DFT results

We ran HSE06 hybrid DFT on monoclinic As4 Fe3 Pt1 (Pm, No. 6) and found that its theoretical energy gap is 0.00 eV.
We ran r2SCAN+rVV10 shifted to the HSE06 gap on monoclinic RuSe₂ (ruthenium diselenide) (P2₁/m, No. 11) and found that its theoretical blueshift of the absorption onset from the bandgap is 0.27 eV, its absorption threshold for vertical transitions at α = 10 μm⁻¹ is 1.33 eV, its α at 589 nm (direct transitions only) is 45 per μm and its theoretical maximum power conversion efficiency of a 0.5 μm thick solar cell from direct absorption is 9.8 %.
When PSeS3 (P21/c) is calculated with r2SCAN+rVV10, the shear modulus is 5.6 GPa, the Young's modulus of elasticity is 15.0 GPa, the Poisson's coefficient ν is 0.33, the calculated density is 2.64 g/cm³, the bulk modulus is 14.1 GPa and the universal anisotropy factor AU is 12.
We ran r2SCAN meta-GGA on monoclinic Gd1 O12 P4 Tl1 (C2/c, No. 15) and found that its 6s-projected electron count per Tl site in the occupied bands is 1.9, its normalized first moment of the occupied Tl 6s projected density of states about the VBM is -1.91 eV, its 6p-projected electron count per Tl site in the occupied bands is 0.4, its normalized first moment of the occupied Tl 6p projected density of states about the VBM is -2.92 eV, its 5d-projected electron count per Gd site in the occupied bands is 1.1 and its normalized first moment of the occupied Gd 5d projected density of states about the VBM is -3.75 eV.
We ran r2SCAN meta-GGA on monoclinic O6 Pa1 Rb3 Sr2 (C2/m, No. 12) and found that its average electron effective mass is 12.00 m_e.
We ran r2SCAN meta-GGA on tetragonal Hf2 Nb1 O1 Ti1 (P4/mmm, No. 123) and found that its atomic volume is 16.4 Å3/atom.
We ran r2SCAN meta-GGA on alpha-MnTe (P63/mmc) and found that its theoretical direct band gap is 1.34 eV and its theoretical electronic band gap Eg with SOC included is 0.57 eV. In experiments on it, the smallest direct gap is 1.3 eV (NiAs type, approximate) and the band gap is 1.3 eV (NiAs type, bulk crystal).
We ran r2SCAN meta-GGA on γ-tin nitride and found that its electron DOS effective mass is 0.12 m_e, its NC (300 K) is 1e+18 per cm³, its energy separation between the two lowest conduction bands is 1.26 eV, its hole effective mass is 2.3 m_e, its m*_DOS,h is 15 m_e and its effective DOS Nv (T = 300 K) is 1.4e+21 per cm³.